Calculated properties

Q: What does PBEsol with a finer k-mesh on r²SCAN+rVV10 geometries give for a shorted MIM capacitor with a wurtzite AlN(0001) dielectric and Pt(111) electrodes (8 cation planes thick, fcc Pt strained to fit the film, abrupt single-domain model, with 1/3 N added for each outermost cation at its top interface, polarized away from the top interface) (remark: not checked against measurements; an electrode reconstructed; an electrode reconstructed in the reference capacitor; includes any change in the interface's reconstruction)?
A: The nitrogen addition energy measured from the stoichiometric interface, with an uncorrected N₂ reference at 0 K is 0.90 eV per N added.